First-principles data

Ag₂Mg₇SnTe₁₀ (No. 3)
functional: r2SCAN+rVV10
shear modulus of elasticity: 12 GPa
modulus of elasticity: 32 GPa

LuNi₄In (No. 216)
functional: r²SCAN
shear modulus of elasticity: 65 GPa
modulus of elasticity: 172 GPa

Ba3Al2As4 (C2/c)
functional: r2SCAN+rVV10
shear modulus of elasticity: 19 GPa
modulus of elasticity: 49 GPa

VSbO₅ (No. 4)
functional: r2SCAN+U+rVV10
shear modulus of elasticity: 41 GPa
modulus of elasticity: 91 GPa

Li₁₆Zn₈Al₁₆Se₃₇S₂ (No. 1)
functional: r2SCAN+rVV10
shear modulus of elasticity: 20 GPa
modulus of elasticity: 53 GPa

AcGe₃ (No. 166)
functional: r²SCAN
shear modulus of elasticity: 31 GPa
modulus of elasticity: 79 GPa

calcium hafnium oxide (No. 161)
functional: r²SCAN
shear modulus of elasticity: 86 GPa
modulus of elasticity: 221 GPa

PdTi₁₁O₂₄ (No. 21)
functional: r2SCAN+U
shear modulus of elasticity: 64 GPa
modulus of elasticity: 172 GPa

BaRh₆SiAs₃ (No. 187)
functional: r²SCAN
shear modulus of elasticity: 72 GPa
modulus of elasticity: 190 GPa

KBa₁₅Fe₈S₃₂ (No. 8)
functional: r2SCAN+rVV10
shear modulus of elasticity: 19 GPa
modulus of elasticity: 49 GPa

Re₂Au₅Al₂Si₂ (No. 139)
functional: r²SCAN
shear modulus of elasticity: 71 GPa
modulus of elasticity: 189 GPa

La₇Ni₁₆ (No. 121)
functional: GGA-PBEsol
shear modulus of elasticity: 32 GPa
modulus of elasticity: 88 GPa